Calculated properties

HSE06+rVV10 on r2SCAN+rVV10 geometries run on isolated Sc atom on suspended single-layer h-BN containing a hexavacancy (one hexagonal ring removed), where it lands, in a periodic sheet of 66 atoms finished: energy of the highest occupied state referenced to the atom-side vacuum level = -5.26 eV, lowest unoccupied level relative to vacuum on the atom side = -2.97 eV
transition-state theory on optB88-vdW//r2SCAN+rVV10 (no better than guessing on published processes) run on adsorbate-free Ru(0001) compared to AlN(0001) with its top-layer Al atoms fully covered by NH2 and NH3 in a 3:1 ratio, initial uptake of bis(cyclopentadienyl)ruthenium with no inhibitor, precursor at 10 Pa (remark: r2SCAN+rVV10 missed its lab check on sticking probabilities; first steps on ideal surfaces, not a film's selectivity; this approach missed its lab check on selectivity; uptake on Ru(0001) may be too high) finished: log10[uptake rate on Ru(0001) / uptake rate on AlN] at 150 °C = 36.4, log10[uptake rate on Ru(0001) / uptake rate on AlN] at 250 °C = 30.1, log10[uptake rate on Ru(0001) / uptake rate on AlN] at 350 °C = 25.8
a mean-field microkinetic model on optB88-vdW//rev-vdW-DF2 (worse than guessing on published processes) run on thermal ALD of Mo on Mo(110) from MoHCp(CO)3, then N2O, doses: 10 Pa for 2 s then 100 Pa for 10 s, with 5 s purges (remark: this model missed its lab check; the model has no sink for the precursor's carbon, so any that stays limits growth; no sign that the precursor is stable; saturation is unsure, as dense layers rebuild the surface) finished: high-temperature end of the ALD window for a scan from 50 to 400 °C = 400 °C
optB88-vdW//rev-vdW-DF2 run on Si(CH3)3(ads) → Si(CH3)2(ads) + CH3(ads) on Cu(111) (remark: the same calculation in rev-vdW-DF2 missed its lab check; only an estimate, as no saddle converged) finished: activation energy from the adsorbed reactant = 1.15 eV
PBE0-D3(BJ) run on gas-phase reaction SiH3Et → SiH2Et + H finished: Si-H internuclear distance to the outgoing ligand in the undissociated reactant = 1.489 Å, Wiberg-Mayer bond order to the leaving group (total) = 0.96, relaxed bond stiffness (inverse compliance) of the bond being cleaved = 278 N/m, total Bader charge of the departing ligand in the reactant complex = -0.68 e, De to unrelaxed fragments = 386 kJ/mol
HSE06 on r2SCAN+rVV10 geometries run on polar orthorhombic (Pca21) ZrO2 with Ge on 6.25% of the cation sites, (001) film at -3% biaxial strain, one quasi-random Zr30Ge2O64 cell, uniform polarization reversal through the tetragonal structure (remark: not checked against measurements) finished: barrier height for polarization switching = 42.2 meV per formula unit
PBE0-D3(BJ) run on gaseous SeCl(OEt) finished: Se-Cl bond distance, center to ligand = 2.170 Å, Se-O bond distance, center to ligand = 1.761 Å, intrinsic atomic orbital (IAO) charge of the central Se atom = 0.53 e, atoms-in-molecules (AIM) charge of the central Se atom = 0.82 e
r2SCAN+rVV10 run on bismuth-doped HfO2 in the polar Pca2_1 phase, Bi on 12.5% of cation sites with compensating V_O on 3.12% of O sites, stress-free, one quasi-random Hf28Bi4O62 cell, uniform polarization reversal through the tetragonal structure finished: transition-state volume per cation = 34.25 Å3, calculated band-gap energy (at the transition state) = 2.6 eV
transition-state theory on HSE06-D3(BJ)//r2SCAN+rVV10 run on amorphous Si3N4 with 4.3 NH2 and 4.3 NH per 100 Å² of surface, (cyclopentadienyl)tris(dimethylamido)hafnium adsorbed on a full inhibitor layer of benzenethiol (bound by PhSH + NH2* → C6H5S* + NH3; 3.4 per nm²), less one molecule per cell,, 1.16 nm² cell, gas at 10 Pa (remark: not checked against measurements; one patch of a glass that a learned potential made; the slab has a lower form; with estimated vibrations) finished: lg θeq for molecular adsorption at 250 °C, with no reactions considered = -7.3
BEEF-vdW + harmonic transition-state theory on rescaled rev-vdW-DF2 geometries and vibrations run on subsurface H migration toward the (10-10) surface of Ru, 1.4 H atoms/nm², from its most stable site up to 2.15 Å deep to that on the surface, no tunneling finished: log10 k (k in s⁻¹) at 200 °C = 11.2, log10 k (k in s⁻¹) at 300 °C = 11.5, log10 k (k in s⁻¹) at 400 °C = 11.8
r2SCAN+rVV10 run on α-cristobalite SiO2(101) with 4.9 single silanols per nm², etch step (*NH)(*O)2SiF + HCl(g) → (*O)2SiClF···*NH2 (HCl adding across the Si-N back bond; NH in place of one of the site's O neighbours), 1.63 nm² cell finished: ZPVE correction to the activation barrier from the adsorbed state = 0.11 eV, zero-point energy correction to the transition-state energy, relative to the separated reactants = 0.16 eV, zero-point energy change upon adsorption prior to reaction = 0.05 eV, ΔZPE of reaction (separated reactants → product) = 0.19 eV
optB86b-vdW on r2SCAN geometries run on HfN (Fm-3m), Ti diffusing by the vacancy mechanism, on Hf's site, paired with a vacancy of Hf (remark: not checked against measurements; activation energies built on it missed their lab check) finished: migration barrier in all three dimensions = 4.22 eV, highest saddle-point energy for solute jumps, relative to the most stable solute–vacancy pair = 3.73 eV
PBEsol run on tetragonal (P42/nmc) Hf0.5Zr0.5O2 with Sc on 6.25% of the cation sites and compensating vacancies on 1.56% of the O sites, stress-free, one quasi-random Hf15Zr15Sc2O63 cell (remark: not checked against measurements) finished: tr(ε∞)/3 = 5.35
ωB97M-V//ωB97X-D3(BJ) run on gaseous Mo(CO)4(CNMe), name: tetracarbonyl(methyl isocyanide)molybdenum finished: proportion of C 2p character in the extra electron's orbital in the optimised anion structure = 49 %, proportion of Mo 4d character in the extra electron's orbital in the optimised anion structure = 20 %, proportion of O 2p character in the extra electron's orbital in the optimised anion structure = 12 %, proportion of N 2p character in the extra electron's orbital in the optimised anion structure = 5 %, residual weight of the relaxed anion's extra-electron orbital after projecting out the occupied free-atom shells = 6 %, RMS radius of the excess-electron orbital in the relaxed anion = 2.3 Å
HSE06 run on zircon-type HfSiO4, Al interstitial defect (Al_i), in the lowest form on its migration path (remark: not checked against measurements) finished: trace of the relaxation volume tensor for q = +3, EF at the VBM = 9.0 Å3, Ω_rel for q = +3 with EF at the conduction-band minimum = 20.8 Å3
rev-vdW-DF2 on r2SCAN+rVV10 geometries run on one Sn atom on a free-standing octahedral (1T) PtSe2 monolayer missing one Se atom from the upper face and a nearest Se atom from the lower face (remark: not checked against measurements; leaving the opening costs more) finished: through-sheet diffusion barrier from where the atom lands = 1.41 eV
r2SCAN+rVV10 run on Pca2_1 HfO2 (001) slab in vacuum (6 cation layers), polar axis c, with 1 NH3 taken up on each face per 26 Å² cell, faces named by its polarization as cut (remark: not checked against measurements; the film left that phase as it relaxed, and what it became depends on the search; rough, as the bare film leaves this phase) finished: binding energy per adsorbed NH3 relative to the pristine film (negative for favorable binding) = -1.182 eV
HISS run on ZnGaInO4 (P2/m), Co substitutional on Ga (CoGa), with its cations ordered, net spin 3 μB at charge +1 and 4 μB at charge 0 (remark: the spin is unsure; a lower electronic state was found; such values missed their lab check) finished: lattice relaxation energy in charge state +1, starting from the relaxed structure of charge state 0 = 0.88 eV, Huang–Rhys factor for lattice relaxation after the charge-state change 0 → +1, evaluated in charge state +1 = 19, effective harmonic phonon energy of the q = +1 potential energy curve in the +1/0 configuration coordinate diagram = 41 meV, lattice relaxation energy in charge state 0, starting from the relaxed structure of charge state +1 = 1.15 eV, Huang–Rhys factor for lattice relaxation after the charge-state change +1 → 0, evaluated in charge state 0 = 25, effective harmonic phonon energy of the q = 0 potential energy curve in the +1/0 configuration coordinate diagram = 43 meV
r2SCAN+rVV10 run on AlN(10-10), with one NH2 on each top Al and one H on each top N, reaction N-AlMe(OiPr)* + NH3 + NH3 → N-Al(NH2)(OiPr)* + CH4 + NH3 (co-reactant's ligand exchange; following N-H* + AlMe2(OiPr) → N-AlMe(OiPr)* + CH4; the grafted Al is bonded to one N and one NH2 of the surface), 0.93 nm² cell finished: r(Al-N), bond formed, in the product geometry = 1.80 Å
scalar-relativistic PBE0 run on pair of neutral Si and Sb atoms in vacuum, lowest electronic state found, relative to the separate atoms (remark: not checked against measurements) finished: pair interaction energy at an interatomic distance of 0.25 Å = 7647.5 eV, pair interaction energy at an interatomic distance of 0.3 Å = 5099.5 eV, pair interaction energy at an interatomic distance of 0.35 Å = 3539.3 eV, pair interaction energy at an interatomic distance of 0.45 Å = 1801.0 eV, pair interaction energy at an interatomic distance of 0.5 Å = 1334.2 eV, pair interaction energy at an interatomic distance of 0.6 Å = 787.2 eV
HSE06 on r2SCAN geometries run on amorphous indium gallium zinc oxide with an atomic ratio of In:Ga:Zn = 1:3:2, O atom (bonded to 4 Zn; 3.91 Å from the defect) at interstitial H (charge +1; as a hydroxyl; nearest metals Ga at 2.4 Å, Zn at 2.5 Å, Ga at 2.9 Å, In at 3.0 Å and In at 3.0 Å) (remark: such values missed their lab check; a learned potential made the glass) finished: ¹⁷O quadrupolar coupling constant C_Q = -1.46 MHz
ωB97M-V//ωB97X-D3(BJ) run on O atom elimination from SbO2Br upon gas-phase electron capture to leave the SbOBr⁻ anion (remark: not checked against measurements) finished: thermodynamic energy threshold E_thr at 0 K = 0.05 eV
ωB97M-V/SMD//B3LYP-D4 run on the third transition state in the aqueous cleavage of the Si-O bond of Si(OSiH3)2F-OSiH3 (a cluster model of SiO2) by HF with H3O⁺, 3 further explicit waters, etchant at 1 mol/L, its parts already together, associative path; at this point: Si-O breaks finished: Si(central)–O(leaving) Wiberg index = 0.20, IAO atomic charge at the Si centre = 2.00 e, leaving O atom charge (IAO) = -0.86 e
r2SCAN+rVV10 run on rutile TiO2 with 2 Ti replaced by Sc and 1 oxygen vacancy in a supercell of 8 formula units, lowest arrangement found, (001) film at 0% biaxial strain, space group Imm2 (remark: not checked against measurements) finished: average Ti–ligand bond length = 1.913 Å, shortest nearest-neighbour bond length at Ti sites = 1.762 Å, effective coordination number (ECoN) of Ti = 5.2, largest deviation of Ti from its ideal lattice site = 0.41 Å, average Sc–ligand bond length = 2.101 Å, shortest nearest-neighbour bond length at Sc sites = 2.078 Å